* Fd-3m MgCu2(110) on Cmcm Nb2B3(010): r²SCAN+rVV10 work of separation W_sep 4.00 J/m^2, shortest nearest-neighbor distance across the interface 2.26 Å, ΔΦ (MgCu₂ relative to Nb₂B₃) -0.02 eV
* TiSi₂(001) (C49 type)–Cu(111) interface: r²SCAN+rVV10 (remark: this method failed its lab check) work of separation W_sep 3.00 J/m^2, Wad (capped at 2γ_metal) 3.00 J/m^2, Young contact angle θY 52 deg
* Fd-3m PrMg2(111) on Pnma Ru4Si3(001): r²SCAN+rVV10 work of separation W_sep 3.18 J/m^2, shortest nearest-neighbor distance across the interface 2.58 Å, ΔΦ (PrMg₂ relative to Ru₄Si₃) -1.32 eV
* P6/mmm LaCu2(0001) on P6422 TaSi2(0001): r²SCAN+rVV10 work of separation W_sep 3.60 J/m^2, shortest nearest-neighbor distance across the interface 2.29 Å, ΔΦ (LaCu₂ relative to TaSi₂) -0.03 eV
* Im-3m Na(111) on R-3m Bi2Te3(0001): r²SCAN+rVV10 (remark: this method failed a lab check: work of separation) work of separation W_sep 0.95 J/m^2
* P6/mmm BaAg5(10-10) on P-3m1 BaMg2P2(10-11): r²SCAN+rVV10 (remark: this method failed a lab check: work of separation) work of separation W_sep 1.09 J/m^2
* trigonal La₂O₃(011̄1)/tetragonal Cu₂ZnGeS₄(001) junction: r²SCAN+rVV10 work of separation W_sep 0.78 J/m^2, shortest nearest-neighbor distance across the interface 1.93 Å, interface dipole potential step ΔV -1.40 eV
* hexagonal YGa₂(0001)/rhombohedral BaTiF₆(112̄0) junction: r²SCAN+rVV10 (remark: this method failed a lab check: work of separation) work of separation W_sep 1.52 J/m^2